Calculations on P6₃/mmc RhTe(101̄0) on top of P3̄m1 HfS₂(0001) with r²SCAN+rVV10 with HSE06 band edges (remark: this method failed a lab check: a barrier's change between two metals on one substrate) yield an electron barrier of 0.30 eV and a hole barrier of 1.54 eV. With r²SCAN+rVV10 with HSE06 band edges, we obtain for Fm-3m NdS(100) on F-43m BP(100) (remark: this method failed a lab check: a barrier's change between two metals on one substrate; 4f levels left out) an electron barrier of 1.36 eV and a hole barrier of 0.59 eV. Calculations on a VB₂/AlN(101̄0) Schottky junction with r²SCAN with HSE06 band edges (remark: this method failed its lab check) yield an electron barrier of 2.58 eV and a hole barrier of 3.03 eV. With r²SCAN+rVV10 with HSE06 band edges, we obtain for Pmmn Ag₃Sn(100) on top of I4₁/amd YVO₄(110) (remark: this method failed a lab check: a barrier's change between two metals on one substrate) an electron barrier of 0.38 eV and a hole barrier of 4.08 eV. Calculations on a Cu/CdS(101̄0) Schottky junction with r²SCAN with HSE06 band edges (remark: this method failed a lab check: a barrier's change between two contacts on one III–V crystal; this method failed a lab check: a barrier's change between two nitrides or other such compounds on Si or Ge) yield an electron barrier of 0.19 eV and a hole barrier of 1.97 eV. Experimentally, Cu on CdS has a Schottky barrier for electrons of 0.5 eV (300 K, n-type). Calculations on a Pb/InGaAs₂(110) Schottky junction with r²SCAN with HSE06 band edges (remark: this method failed a lab check: a barrier's change between two contacts on one III–V crystal; this method failed a lab check: a barrier's change between two nitrides or other such compounds on Si or Ge) yield an electron barrier of 0.18 eV and a hole barrier of 0.34 eV. With r²SCAN+rVV10 with HSE06 band edges, we obtain for P6₃/mmc Mg(101̄0) on top of Pnnm InS(101) (remark: this method failed a lab check: a barrier's change between two metals on one substrate) an electron barrier of 0.23 eV and a hole barrier of 1.66 eV. Calculations on a ScP/ZnO(0001̄) Schottky junction with r²SCAN with HSE06 band edges (remark: this method failed its lab check) yield an electron barrier of 0.80 eV and a hole barrier of 1.70 eV. With r²SCAN+rVV10 with HSE06 band edges, we obtain for Pm3̄m HoMg(100) on top of P4/nmm SrHCl(001) (remark: this method failed a lab check: a barrier's change between two metals on one substrate; 4f levels left out) an electron barrier of 0.66 eV and a hole barrier of 4.38 eV. With r²SCAN with HSE06 band edges, we obtain for a NbIr/diamond(111) Schottky junction (remark: this method failed its lab check) an electron barrier of 4.05 eV and a hole barrier of 1.25 eV. With r²SCAN+rVV10 with HSE06 band edges, we obtain for Pnnm CuSe₂(010) on top of P6₃mc ZnO(112̄0) (remark: this method failed a lab check: a barrier's change between two metals on one substrate) an electron barrier of 1.10 eV and a hole barrier of 1.42 eV. Calculations on Pnma Co₂Si(101) on top of I4̄2d CdGeAs₂(110) with r²SCAN+rVV10 with HSE06 band edges (remark: this method failed a lab check: a barrier's change between two metals on one substrate) yield an electron barrier of 0.13 eV and a hole barrier of 0.32 eV. Calculations on Ho on SiGe(001) with r²SCAN with HSE06 band edges (remark: 4f levels left out) yield an electron barrier of 0.29 eV and a hole barrier of 0.74 eV. Calculations on P6₃/mmc AuSn(101̄0) on top of I4/mmm Sr₃Ti₂O₇(001) with r²SCAN+rVV10 with HSE06 band edges (remark: this method failed a lab check: a barrier's change between two metals on one substrate) yield an electron barrier of 0.34 eV and a hole barrier of 3.11 eV. Calculations on P6₃/mmc Tb(0001) on top of R3m InSe(0001) with r²SCAN+rVV10 with HSE06 band edges (remark: this method failed a lab check: a barrier's change between two metals on one substrate; 4f levels left out) yield an electron barrier of 0.66 eV and a hole barrier of 0.47 eV. With r²SCAN with hybrid band edges, we obtain for the Si–a-Hf₀.₈Be₀.₂O₁.₁N₀.₄₇ interface (remark: a learned potential made the glass; this method failed its lab check) an electron barrier of 1.17 eV and a hole barrier of 2.009 eV. Calculations on Cr on GaSb(001) with r²SCAN with HSE06 band edges (remark: this method failed a lab check: a barrier's change between two contacts on one III–V crystal; this method failed a lab check: a barrier's change between two nitrides or other such compounds on Si or Ge) yield an electron barrier of 0.50 eV and a hole barrier of 0.04 eV. Calculations on Fm3̄m Rh(100) on top of Fm3̄m TmN(100) with r²SCAN+rVV10 with HSE06 band edges (remark: this method failed a lab check: a barrier's change between two metals on one substrate; 4f levels left out) yield an electron barrier of 0.22 eV and a hole barrier of 0.72 eV. With r²SCAN with HSE06 band edges, we obtain for a ZrZn/CdS(101̄0) Schottky junction (remark: this method failed its lab check) an electron barrier of 0.16 eV and a hole barrier of 2.00 eV. With r²SCAN with hybrid band edges, we obtain for amorphous Be0.9Hf0.1O1.1 on Si (remark: a learned potential made the glass; this method failed its lab check) an electron barrier of 2.727 eV and a hole barrier of 3.819 eV. With r²SCAN+rVV10 with HSE06 band edges, we obtain for P6₂22 TaGe₂(0001) on top of Fm3̄m CdF₂(111) (remark: this method failed a lab check: a barrier's change between two metals on one substrate) an electron barrier of 0.24 eV and a hole barrier of 4.98 eV. With r²SCAN with HSE06 band edges, we obtain for a La/AlGaAs₂(001) Schottky junction (remark: this method failed a lab check: a barrier's change between two contacts on one III–V crystal; this method failed a lab check: a barrier's change between two nitrides or other such compounds on Si or Ge) an electron barrier of 0.34 eV and a hole barrier of 1.40 eV. Calculations on Pnma PtSi(101) on top of Pm3̄m LaAlO₃(110) with r²SCAN+rVV10 with HSE06 band edges (remark: this method failed a lab check: a barrier's change between two metals on one substrate) yield an electron barrier of 1.20 eV and a hole barrier of 3.67 eV. With r²SCAN with HSE06 band edges, we obtain for a TiAl₂/GaN(0001) Schottky junction (remark: this method failed its lab check) an electron barrier of 0.46 eV and a hole barrier of 2.69 eV.